| formula | symmetry | theory | localised surface plasmon Q factor (−ε_1/ε_2) for 633 nm light | fraction of incident sunlight absorbed by an opaque specimen [%] | visible light transmittance of a 10 nm film [%] | spectral width of the hyperbolic regime [eV] | average interband dielectric loss factor ε″ over the 800–2500 nm band |
|---|---|---|---|---|---|---|---|
| hexagonal ZrTe₂ (zirconium telluride) | P6₃mc | r2SCAN+rVV10 | 0.07 | 58 | 60 | 0.03 | 15 |